{"formula": "MgCsSbBr6", "sg": "No. 149", "case": "under 3 GPa", "xc": "r²SCAN", "calculated Eg^dir [eV]": 2.905}
{"formula": "Al9Co2Sr", "sg": "No. 191", "xc": "GGA-PBEsol", "bulk modulus [GPa]": 89}
{"formula": "ordered MoS0.5SeTe0.5", "sg": "No. 156", "case": "constrained to the Sn2SSe2Te lattice", "xc": "r²SCAN+rVV10+SOC", "density of states within about 0.2 eV of the Fermi energy [states/eV per atom]": 0.541, "largest atomic spin magnetic moment [Bohr magnetons]": 2.048, "highest atom-resolved orbital moment mL in absolute value [Bohr magnetons]": 0.062}
{"formula": "InRhTiMg", "sg": "No. 216", "case": "constrained to the MgTiRhAl lattice", "xc": "PET-OMat-S+D3(BJ) (machine-learned potential)", "remark": "without LO-TO splitting", "ω_max(Γ) [cm-1]": 357}
{"formula": "PdMoHf2", "sg": "No. 123", "xc": "PET-MAD-S 1.6 (machine-learned potential)", "remark": "without LO-TO splitting", "ω_max(Γ) [cm-1]": 210}
{"formula": "KCs2AsF6", "sg": "No. 225", "xc": "r²SCAN", "remark": "without LO-TO splitting", "ω_max(Γ) [cm-1]": 479}
{"formula": "NiAg2O2", "sg": "No. 166", "xc": "PBEsol+SOC", "magnetization M [μB/atom]": 0.11}
{"formula": "Pr2Cu2GeSn", "sg": "P-6m2", "xc": "LDA", "magnetization M [μB/atom]": 0.69}
{"formula": "RuNiSrGe2", "sg": "No. 119", "xc": "GGA-PBEsol", "elastic constant C33 [GPa]": 100.4, "elastic constant C44 [GPa]": 67.31, "Poisson's ratio from the Hill-averaged bulk and shear moduli": 0.236, "speed of sound (longitudinal, polycrystalline) [km/s]": 4.787, "transverse elastic wave velocity in the polycrystal [km/s]": 2.813, "Debye temperature derived from elastic moduli [K]": 354.4}
{"formula": "CuRuNb2", "sg": "No. 123", "xc": "GGA-PBEsol", "Debye temperature derived from elastic moduli [K]": 369.2}
{"formula": "PtCoY2B", "sg": "No. 123", "case": "+3% (110) biaxial strain", "xc": "GGA-PBEsol", "remark": "without LO-TO splitting", "ω_max(Γ) [cm-1]": 662}
{"formula": "Ti3HfIn2", "sg": "P4/mmm", "xc": "GGA-PBEsol", "remark": "doubtful", "c-axis electron-phonon resistivity at 300 K [μΩ-cm]": 69.18}
{"formula": "LaInO3 (lanthanum indium oxide)", "sg": "No. 167", "xc": "GGA-PBEsol", "mean clamped-ion dielectric constant": 4.914, "static refractive index n(0) averaged over directions": 2.217, "optical anisotropy Δn (ne − no)": -0.126}
{"formula": "InHgPTe", "sg": "No. 160", "case": "-1.5% (10-10) biaxial strain", "xc": "PET-MAD-S 1.6 (machine-learned potential)", "remark": "without LO-TO splitting", "ω_max(Γ) [cm-1]": 303}
{"formula": "WVAl", "sg": "No. 156", "xc": "r²SCAN", "resistivity–mean free path product in the basal plane [10⁻¹⁶ Ω m²]": 15.97, "bulk resistivity × MFP, c direction [10⁻¹⁶ Ω m²]": 24.95}
{"formula": "AgLaF4", "sg": "No. 123", "xc": "GGA-PBEsol", "average electron effective mass [mₑ]": 0.56}
{"formula": "Cu", "sg": "Fm-3m", "case": "+5.4% shear strain between [001] and [110]", "xc": "SevenNet-0 (machine-learned potential)", "energy relative to the unstrained structure [meV atom⁻¹]": 5.521, "τ_shear [GPa]": 2.826}
{"formula": "ScAu2BO4", "sg": "No. 82", "xc": "r²SCAN", "heat of formation [eV/atom]": -1.65}
{"formula": "AlGa2P2As", "sg": "No. 156", "xc": "PET-MAD-S 1.6 (machine-learned potential)", "heat of formation [eV/atom]": -0.55}
{"formula": "Cu2Sc3Mg", "sg": "No. 123", "xc": "SCAN", "mean atomic volume [Å³ per atom]": 19.0}
{"formula": "6R-PbI2", "sg": "R-3m", "xc": "evGW0@r²SCAN", "calculated energy band gap [eV]": 3.33, "lab value": "PbI2 (hexagonal, P-3m1): band gap 2.57 eV"}
{"formula": "SnPt2S4Se2", "sg": "P3m1", "case": "+3% uniaxial strain along [1-100], other dimensions held", "xc": "r²SCAN+D3(BJ)", "average nearest-neighbour interatomic distance [Å]": 2.488, "shortest Se–X distance (X in the first shell) [Å]": 2.487, "longest Se bond length in the first coordination shell [Å]": 2.696}
{"formula": "ordered Cd0.8Hg0.2S0.6Te0.4", "sg": "No. 160", "case": "[11-20]–[1-100] shear strain: +2.25%", "xc": "Stillinger-Weber (force field)", "remark": "without LO-TO splitting", "ω_max(Γ) [cm-1]": 354}
{"formula": "Ga2CuCo", "sg": "No. 119", "xc": "r²SCAN", "calculated energy band gap [eV]": 0.00}